Simulation summary

Sc2BaSe4 (111) surface (Pnma) by r²SCAN -> surface energy per unit area 0.7 J/m^2
Ir3Ni2La (104) surface (Amm2), without spin polarization by r²SCAN -> surface energy per unit area 1.9 J/m^2